First-principles data

Sn-substituted ZrO₂ (monoclinic, P21/c) with a Sn cation fraction of 6.25%, polar-phase (001) in-plane lattice, ε∥ = -2%, this phase in its lowest-energy epitaxial orientation, single quasirandom Zr₃₀Sn₂O₆₄ supercell; r²SCAN+rVV10; average Bader charge per Sn atom: 2.62 e; average Bader charge per Zr atom: 2.68 e; average Bader charge per O atom: -1.34 e
InH₂(CH₃) + H₂ → InH₃ + CH₄ (gas-phase protonolysis); PW6B95-D3(BJ)//ωB97X-D3(BJ) (remark: the same calculation in ωB97M-V missed its lab check on activation energies); H(TS) − H(separated reactants) at 298 K on the singlet (S = 0) surface: 141.0 kJ/mol
amorphous gallium zinc oxide with an atomic Ga:Zn ratio of 5:1, O atom (bonded to 2 Ga and 1 Zn; 3.94 Å from the defect) at interstitial H (charge +1; as a hydroxyl; nearest metals Ga at 2.5 Å, Ga at 2.5 Å, Ga at 2.8 Å, Zn at 3.1 Å and Zn at 3.3 Å); DFT-r2SCAN (remark: such values missed their lab check; a learned potential made the glass); C_Q (e²qQ/h) of ¹⁷O: 6.58 MHz; asymmetry parameter η of the electric field gradient tensor: 0.24
HfZrO₄ (Pc), substitutional Y impurity at the Zr site complexed with a substitutional N impurity at the O site (Y_Zr–N_O), polar orthorhombic phase, Hf and Zr in alternate (001) planes, charge +3, spin 1/2, on the O site with 1 Hf and 2 Zr at a mean 2.11 Å, about C1 symmetry, nucleus: N with 2 O at 1.33 to 1.35 Å, 2 Hf at 2.25 to 2.72 Å and 1 Y at 2.35 Å, part of the defect and with the most spin; PBEsol on HSE06 geometries; ¹⁴N Fermi contact hyperfine constant: 16.5 MHz; ¹⁴N dipolar HFCC A_dip (A∥ = A_iso + 2A_dip): 29.2 MHz; quadrupolar coupling constant CQ for nitrogen-14: 4.79 MHz; net unpaired spin inside the atomic Voronoi polyhedron: 0.478 electrons
TaN (P6̄m2), isolated 1.3 nm thick (0001) slab, 9 atomic planes, Ta termination on each side, ordered H adsorption on the top surface at 6.7 atoms nm⁻²; DFT-r2SCAN (remark: not checked against measurements; for the clean film: magnetic here, unlike the bulk, perhaps spuriously; for the clean film: not relaxed again in its lowest spin state); adsorption energy per H atom relative to ½ H₂ (negative = bound, no ZPE): -1.41 eV
α-quartz SiO₂, Li in an interstitial position complexed with a substitutional Mg impurity at the Si site (Liᵢ–Mg_Si), charge +1, spin 1, about C2 symmetry, nucleus: Li with 4 O at 1.89 to 2.04 Å and 1 Mg at 2.58 Å, part of the defect, 4.06 Å from the atom with the most spin; DD-PBE0 on HSE06 geometries (remark: the ground state is unsure); a_iso(⁷Li): -0.09 MHz; dipolar HFCC A_dip of ⁷Li (A∥ = A_iso + 2A_dip): 0.32 MHz; CQ(⁷Li): -0.15 MHz; net unpaired spin inside the atomic Voronoi polyhedron: 0.000 electrons
Cl/Rh(111) with 5.4 Cl atoms nm⁻² adsorbed on the originally clean surface, lateral cell area of 0.75 nm²; r²SCAN+rVV10 (remark: from a provisional projection; r2SCAN+rVV10's magnetism here may be an artefact); initial-state average ICOHP of the back bonds to Rh left unbroken, for surface Rh that gains 1 added Cl neighbors: -1.27 eV; ICOHP_avg,after of retained Rh–Rh back bonds for surface Rh coordinated by 1 added Cl: -1.20 eV
TaI₅ on the Si-terminated (101̄2) surface of TaSi₂ precovered with 6.5 I/nm², simulation cell of 1.53 nm² in the surface plane; optB88-vdW//rev-vdW-DF2 (remark: the same calculation in rev-vdW-DF2 missed its lab check on clean surfaces; the surface itself rearranges; an adsorbed state may be short-lived; it may split as it lands; the search may have missed a lower arrangement of the layer; the clean surface was searched harder than the layer; it binds differently on the clean surface); adsorption energy relative to that on the clean surface (positive = destabilized): 1.67 eV
activated complex in the gas-phase protolytic reaction between Ti(CH₃)Cl₃ and HI that yields Ti(CH₃)Cl₂I and HCl, via the spin-singlet route; ωB97X-D3(BJ); absolute value of the imaginary frequency: 542 cm⁻¹; Hirshfeld charge of the first reactant fragment: -0.11 e
amorphous Ga₂O₃ (a-Ga₂O₃), Ga atom (neighbours O at 1.89, 1.90, 1.91, 1.92 and 1.99 Å; nearest metal Ga at 2.76 Å; 4.85 Å from the defect) at an O vacancy holding one H (charge 0; as H on metal; the missing O was bonded to 3 Ga; nearest metals Ga at 2.0 Å, Ga at 2.1 Å, Ga at 2.1 Å, Ga at 3.0 Å and Ga at 3.2 Å); HSE06 on r²SCAN geometries (remark: a learned potential made the glass; this form is never the stable one in HSE06); l = 0 component of the spin population in the atom's PAW augmentation sphere: 0.002 electrons; p contribution to the atom's net spin in its projector augmented-wave (PAW) sphere: 0.004 electrons; spin-up minus spin-down d occupation in the atom's PAW sphere: 0.005 electrons
2-atom Fe nanocluster on a single-layer 1T-HfS₂ nanosheet; r²SCAN+rVV10 (remark: this method missed its lab check; reactions weren't searched for, so a lower one may exist); ΔE (surface-bond-breaking vs lowest-energy intact configuration): -0.29 eV
clean (111) surface of aluminum, C atom (in C11H10Co2O5; bonded to 2 C and 2 Co) of the adsorbed product of the step CCTBA → CO* + C11H10Co2O5* (CCTBA dissociates at its Co-C bond), adsorbate coverage of 0.91 per nm²; r²SCAN+rVV10 (remark: the product may have lower forms); shortest C–C bond: 1.33 Å; maximum C–C bond length: 1.51 Å; min. C-Co bond distance: 1.98 Å; maximum C–Co bond length: 2.04 Å; perpendicular height above the outermost heavy atom of the adsorbate-free substrate: 4.0 Å